Computed values

| Formula | Case | Method | Remark | Result |
|---|---|---|---|---|
| amorphous SiO2 with one OH group to six Si (modelled as Si36O75H6) | one N2 molecule, at one cell's bottleneck, in a ring of 10 Si and 10 O atoms, centred 2.31 Å from the nearest atom of the undisturbed glass, closest contact N to O 2.62 Å | r²SCAN+rVV10 | not checked against measurements; the glass is a bond-switching model; the top is approximate, as no saddle converged | activation energy of permeability (peak of the lowest-barrier path across the glass, gas-phase reference) 0.38 eV; diffusion activation energy ED (maximum along the most favourable pathway through the glass, measured from the most stable site) 0.68 eV; ZPE correction to the permeation barrier 0.04 eV |
| densified amorphous SiO2 | one CO2 molecule, at one cell's bottleneck, in a ring of 8 Si and 8 O atoms, centred 1.85 Å from the nearest atom of the undisturbed glass, closest contact C to O 2.39 Å | r²SCAN on r²SCAN+rVV10 geometries | not checked against measurements; the glass is a bond-switching model | activation energy of permeability (peak of the lowest-barrier path across the glass, gas-phase reference) 2.43 eV; diffusion activation energy ED (maximum along the most favourable pathway through the glass, measured from the most stable site) 2.15 eV |
| organosilicate glass (SiCOH) with two methyl groups to three Si (modelled as Si27C18O45H54) | one Kr atom | rev-vdW-DF2 on r²SCAN+rVV10 geometries | not checked against measurements; the glass is a bond-switching model; in some cells one of the path's saddles is unconfirmed, so the barrier may be too low | median of ETS − E_gas for permeation over 5 cells (TS: highest point of the easiest path through the glass, gas: free-gas reference state) 0.35 eV; median migration energy Em of 5 model cells (deepest site to the peak of the lowest-barrier path across the glass) 0.56 eV |
| a-SiCN:H with 21 at.% H (modeled as Si46N32C26H28) | one Xe atom, site: bottleneck of one cell, ring atoms: 9 Si, 4 C, 5 N, center to nearest atom of undisturbed glass: 1.3 Å, closest contact: Xe–H 2.36 Å | PBE0-D3(BJ) on r²SCAN+rVV10 geometries | not checked against measurements; the glass is a bond-switching model | activation energy of permeability (peak of the lowest-barrier path across the glass, gas-phase reference) 4.41 eV; diffusion activation energy ED (maximum along the most favourable pathway through the glass, measured from the most stable site) 3.77 eV |
| amorphous SiN:H containing 20 at.% hydrogen (modeled as Si44N62H26) | one NH3 molecule, bottleneck of the migration path in one cell (ring of 7 Si, 7 N), centred 1.45 Å from the nearest unperturbed host atom, with a shortest contact of 1.67 Å between H and H | rev-vdW-DF2 on r²SCAN+rVV10 geometries | not checked against measurements; the glass is a bond-switching model; bonds of the glass change; for the intact gas, which may also react with the glass; a lower path may be missing | activation energy of permeability (peak of the lowest-barrier path across the glass, gas-phase reference) 2.68 eV |
| C96H54 model of a-C:H at 36 at% H | one Ar atom, one cell's permeation bottleneck, inside a ring of 27 C, center 1.47 Å from the nearest original glass atom position, tightest contact 2.23 Å from Ar to H | rev-vdW-DF2 on r²SCAN+rVV10 geometries | not checked against measurements; the glass is a bond-switching model | activation energy of permeability (peak of the lowest-barrier path across the glass, gas-phase reference) 2.11 eV; diffusion activation energy ED (maximum along the most favourable pathway through the glass, measured from the most stable site) 1.76 eV |